Within HSE06, Ga2SeTe2 [Imm2] (+2.25% uniaxial strain along [100], other dimensions held) (remark: doubtful) is found to have a directional harmonic mean hole mass ⟨1/m_h*⟩⁻¹ of 0.460 mₑ. WMo2S2Se2Te2 [P3m1] (-2% biaxial strain in the (0001) plane) was studied in TASK (remark: doubtful: the smearing may have much effect on the result), where its computed bandgap equals 0.0 eV. Within r2SCAN, tetragonal Al3Co2Cu [I4/mmm, #139] is found to have a volume of 12 Å³/atom. monoclinic CaRhS6Sr2 [P21/c, #14] was studied in r2SCAN, where its D_calc equals 3.759 g/cm³, its average distance from each atom to its closest neighbor equals 2.520 angstrom, its unit-cell edge length a equals 5.842 angstrom, its lattice parameter b equals 7.202 angstrom, its lattice parameter c equals 12.06 angstrom and its cell angle beta (conventional cell) equals 117.3 °. Within rVV10, triclinic Pt2S5Se3Te2 [P1, #1] is found to have a computed E_g (direct) of 0.318 eV. Within PET-OMAD-S+D3(BJ) (machine-learned potential), orthorhombic HfO2 [Pmn21, #31] (applied [100]–[010] shear of +3.38%) is found to have an E(ε) − E(0) of 3.857 meV/atom and a shear stress σ_s of 3.379 GPa. Within r²SCAN+D3(BJ), monoclinic InPS [C2/m, #12] is found to have an electron band mass of 0.26 mₑ. Within HSE06@PBE, trigonal PbS2Zn [P3m1, #156] (under 2 GPa) is found to have a computed E_g (direct) of 2.079 eV. rhombohedral I2KTl [R-3m, #166] was studied in SOGGA11-X, where its volume equals 46 Å³/atom. Within PET-OMAD-S (machine-learned potential), monoclinic Pb3SeTe5Zn3 [P2/m, #10] is found to have a formation energy from the elements of -0.2 eV per atom. Within MS-PBEl, trigonal MoNbS6Ti [P3m1, #156] (+2% (0001) biaxial strain) (remark: doubtful: the average over energy may be far from the value at the Fermi level itself, and can even change the other way) is found to have a density of states within about 0.2 eV of the Fermi energy of 0.455 states/eV per atom. Within PBEsol, monoclinic Cd3Pb2SeTe4 [Cm, #8] is found to have a formation energy from the elements of -0.3 eV per atom. Within MACE-MPA-0 (machine-learned potential), rock-salt CTa [Fm-3m, #225] (-0.8% (001) biaxial strain) is found to have an E(ε) − E(0) of 3.821 meV/atom and a mean in-plane stress (negative in compression) of -6.981 GPa. Within r2SCAN, monoclinic CoIr2Si4 [C2/m, #12] (constrained to the CoIr2Ge4 lattice) is found to have an average distance from each atom to its closest neighbor of 2.440 angstrom and an average distance from the Si site to its 5 nearest neighbors of 2.486 angstrom. Within PBEsol, orthorhombic MnV6W [Cmmm, #65] is found to have a density of states within about 0.2 eV of the Fermi energy of 1.114 states/eV per atom. Within rSCAN, orthorhombic AlCo5PtW [Amm2, #38] is found to have a net magnetic moment μ of 0.6 Bohr magnetons per atom. Within r2SCAN, corundum-type Mg4O9Ta2 (+0.75% (0001) biaxial strain) (remark: doubtful) is found to have a directional harmonic mean hole mass ⟨1/m_h*⟩⁻¹ of 2.785 mₑ. PtCuO2 [P2/m] was studied in vdW-DF2, where its VRH shear modulus G equals 36.81 GPa, its VRH-averaged elastic modulus E equals 100.4 GPa, its Poisson's ratio from the Hill-averaged bulk and shear moduli equals 0.364, its longitudinal sound velocity v_l (polycrystalline) equals 4.355 km s⁻¹, its polycrystalline shear wave velocity equals 2.016 km s⁻¹ and its θ_D^el equals 285.2 K. Within HSE12s, trigonal Al2AsBN2 [P3m1, #156] is found to have a computed E_g (direct) of 1.406 eV and a directional harmonic mean hole mass ⟨1/m_h*⟩⁻¹ of 0.312 mₑ. LaYTi2O6 [P4/mmm] (on the lattice of LaYSc2O6) was studied in vdW-DF-cx, where its density of states within about 0.2 eV of the Fermi energy equals 0.478 states/eV per atom. Ta5Nb3 [P4/mmm] (+1.5% biaxial strain in the (001) plane) was studied in SOGGA, where its computed bandgap equals 0.0 eV. cubic AlNbO6Sr2 [Fm-3m, #225] (uniaxial strain ∥ [111]: +3.6%, transverse dimensions constant) was studied in HSE06, where its computed E_g (direct) equals 4.451 eV, its E(ε) − E(0) equals 15.96 meV/atom and its axial stress under uniaxial loading (tensile positive) equals 11.73 GPa. Within r²SCAN+D3(BJ), orthorhombic N [C2221, #20] (under 1.5 GPa) is found to have a median energy of optical transitions of 11.47 eV. Within HSE06, tetragonal CrHf2Ir [P4/mmm, #123] is found to have a computed bandgap of 0.0 eV. Rh2NiAg3 [C2/m] was studied in PBEsol, where its formation energy from the elements equals 0.3 eV per atom. Within HISS+SOC, triclinic C10H12As2O4 [P-1, #2] is found to have a computed bandgap of 5.3 eV. monoclinic GaRhZn2 [P21/m, #11] was studied in PET-MAD-S 1.6 (machine-learned potential), where its B_0 equals 123 GPa. Within PBEsol, trigonal Ag2RbTe2Tl [P-3m1, #164] is found to have a computed bandgap of 0.3 eV. tetragonal Co2FeNi [I-4m2, #119] (+1.6% (001) biaxial strain) was studied in r2SCAN, where its density of states within about 0.2 eV of the Fermi energy equals 0.699 states/eV per atom, its average Fermi velocity equals 3.937 10⁵ m/s, its spin polarisation near the Fermi level equals -62.01 %, its highest spin moment of any atom equals 2.969 Bohr magnetons, its orbital magnetic moment of the most magnetic element equals 0.053 Bohr magnetons and its E(ε) − E(0) equals 1.790 meV/atom. Within r2SCAN, CoNiCu6 [Cmmm] is found to have a volume of 11 Å³/atom. Within r2SCAN, triclinic Ag2AlGaS6Zn2 [P1, #1] is found to have a formation energy from the elements of -0.8 eV per atom. Within r2SCAN, orthorhombic CuPo2Rb2 [Ibam, #72] is found to have a unit-cell edge length a of 7.618 angstrom, a lattice parameter b of 14.89 angstrom, a lattice parameter c of 7.111 angstrom, a D_calc of 5.371 g/cm³, an average distance from each atom to its closest neighbor of 3.087 angstrom and a min. Po–1NN distance of 2.713 angstrom.